Rh atom dissolved interstitially in amorphous NbN, inserted into the largest voids, then relaxed, average over sites
functional: r²SCAN
remark: this method missed its lab check; a learned potential made the glass; the glass settled further at some sites; single hops understate the barrier to diffusion
barrier of the easiest single hop: 1.83 eV
solution energy at the easiest hop's saddle (against bulk Rh): 2.04 eV

α-In2Se3-type Ga2Se3 monolayer, at -4% biaxial strain, in a form that is polar, but stacked as AbBaC, on the polar form's lattice
functional: GGA-PBEsol
remark: not checked against measurements; the gap closes away from the polar form, so it's sensitive to the k-mesh
energy relative to the polar form: 22.35 meV per 5-atom cell

InGaZnO4 quenched into the amorphous state at 270 K ps⁻¹, O atom (neighbours Ga at 1.86 Å (which has 5 O), Zn at 1.94 Å (4 O), In at 2.13 Å (5 O); 2.62 Å from the defect) at an O vacancy (charge 0; the missing O was bonded to 2 Ga and 1 Zn; nearest metals Zn at 1.6 Å, Ga at 1.8 Å, Ga at 1.8 Å, Zn at 3.2 Å and In at 3.4 Å), spectral broadening 1 eV, measured ZnO peak used as the energy calibration standard
functional: LAK with a full core hole on r²SCAN geometries
remark: such values missed their lab check; a learned potential made the glass
onset of the O K-edge absorption (where the cross-section reaches 0.25 Mb): 531.00 eV
centroid of the O K-edge absorption (over 528 to 548 eV): 538.41 eV
peak energy of the O K-edge absorption (1st of 3 peaks): 535.1 eV
peak energy of the O K-edge absorption (2nd of 3 peaks): 540.0 eV
peak energy of the O K-edge absorption (3rd of 3 peaks): 545.5 eV

Ge-substituted Pca2₁ ZrO2, 3.12% of cation sites, stress-free, one Zr31GeO64 SQS, homogeneous ferroelectric reversal, oxygen shifting across the cation planes via the Pbcm phase
functional: LDA
remark: not checked against measurements
switching barrier: 131.6 meV per formula unit
energy of the reversed state relative to the start, with the dopants left in place: 0.2 meV per formula unit
spontaneous polarization (half the charge switched along c): 70.2 μC/cm²